Simulation summary

We ran PET-OMAD-S+D3(BJ) (machine-learned potential) on WSeS (tungsten sulfoselenide) in C2/m and found that its volume per atom is 17.7 Å3/atom.

When C$_2$H$_3$N (MeCN) in P2$_1$/c (at 1.5 GPa) is calculated with DD-r2SCANH, the calculated E$_{gap}$ is 10.29 eV.